Computed values

According to r2SCAN, TaBeBO5 (P2_1/c) has an energy of formation of -2.82 eV per atom. At the r2SCAN+U level, WOF2 (I4/m) (temperature: 300) (remark: without scattering by spins) shows a lattice thermal conductivity in its best direction at 300 K by the Boltzmann equation in r2SCAN+U of 11.47 W/(m K), a mean lattice thermal conductivity with one isotope of each element at 300 K by the Boltzmann equation in r2SCAN+U of 8.96 W/(m K), a lattice thermal conductivity along a at 300 K by the Boltzmann equation in r2SCAN+U of 7.65 W/(m K), a lattice thermal conductivity along b at 300 K by the Boltzmann equation in r2SCAN+U of 7.65 W/(m K) and a lattice thermal conductivity along c at 300 K by the Boltzmann equation in r2SCAN+U of 11.47 W/(m K). According to r2SCAN, In2Ag3Mg4Sc (P4/mmm) has a bulk modulus of 65 GPa. At the r2SCAN level, the (210) surface plane of orthorhombic SnMgN2 shows a surface energy of 1.87 J/m². According to r2SCAN, Ta2Zn3Se3 (Pmc2_1) has a volume of 21.4 Å³ per atom. At the G0W0 with the Bethe-Salpeter equation (from r2SCAN) level, SnTi2CaO6 (Pmc2_1) (remark: estimated for the indirect exciton, with the direct one at 2.95 eV) shows a calculated optical gap by G0W0 and the Bethe-Salpeter equation of 2.80 eV. At the HSE06 level, LaB3O6 (R3) shows a net moment of 0.00 μB per atom. At the r2SCAN level, TaAuCu2Te4 (Pma2) shows an electronic permittivity by r2SCAN of 9.19.